Task: estimate the r2SCAN meta-GGA result for monoclinic MgPdGa in P21/c, monoclinic.
Answer: formation energy -0.5 eV per atom

Q: What does HSE06 hybrid DFT give for trigonal BaNiO2 in P3121, trigonal (using the BaZnO2 cell parameters)?
A: The largest spin moment on one atom is 1.689 μB.

Q: What does HSE06 hybrid DFT give for TiIrCuIn in F-43m (on the lattice of ZrIrCuIn)?
A: The density of states within about 0.2 eV of the Fermi level is 0.661 states/eV per atom and the mean Fermi velocity is 3.872 10⁵ m/s.

Task: estimate the GGA-PBEsol result for cubic VTaFe4 in F-43m, cubic (remark: doubtful).
Answer: elastic constant C44 136.6 GPa, largest spin moment on one atom 1.057 μB, Poisson's ratio (Hill average) 0.260, longitudinal speed of sound in a polycrystal 5.869 km/s, transverse speed of sound in a polycrystal 3.345 km/s and elastic Debye temperature 485.2 K